Computed values

PBEsol predicts that the (001) surface of rock-salt ZrN (space group Fm-3m) (9.1 Å film) has a surface formation energy of 1.67 J m⁻².
HSEsol gives the (100) surface plane of AgSO4 (silver(II) sulfate) (space group I-4) (8.8 Å thick layer) (remark: doubtful: it includes the strain energy of another functional's geometry) a surface formation energy of 0.14 J m⁻².
PBEsol predicts that TiPtGe2(010) (space group Pmc2_1) (12.9 Å thick layer) has a surface formation energy of 1.53 J m⁻².
HSE06 gives MgSc3Ni2(110) (space group P4/mmm) (8.9 Å thick layer) (remark: doubtful: it includes the strain energy of another functional's geometry) a surface formation energy of 1.20 J m⁻².
HSE06 predicts that CrB-type YGe(110) (space group Cmcm) (15.8 Å thick layer) (remark: doubtful: it includes the strain energy of another functional's geometry) has a surface formation energy of 1.62 J m⁻².
PBEsol predicts that the (10-10) surface plane of BaCuO2 (barium cuprate) (space group P3_121) (11.4 Å thick layer) has a surface formation energy of 0.70 J m⁻².
HISS gives ZrAg2In(110) (space group Fm-3m) (9.5 Å thick layer) (remark: doubtful: it includes the strain energy of another functional's geometry) a surface formation energy of 1.31 J m⁻².
PBEsol predicts that BaAs2Te2Se6(110) (space group P-1) (4.3 Å thick layer) has a surface formation energy of 0.18 J m⁻².
r²SCAN predicts that NaAgN2O4(010) (space group Fdd2) (8.3 Å thick layer) has a surface formation energy of 0.29 J m⁻².
HSE06 gives Pt3Ni2Al(010) (space group Cmmm) (17.4 Å thick layer) (remark: doubtful: it includes the strain energy of another functional's geometry) a surface formation energy of 1.78 J m⁻².
PBEsol gives Ba3Ga2(110) (space group C2/c) (12.3 Å thick layer) a surface formation energy of 0.42 J m⁻².
r2SCAN+D3(BJ)+SOC gives CsHgInCl6(11-20) (space group P312) (6.8 Å thick layer) (remark: doubtful: it includes the strain energy of another functional's geometry) a surface formation energy of 0.15 J m⁻².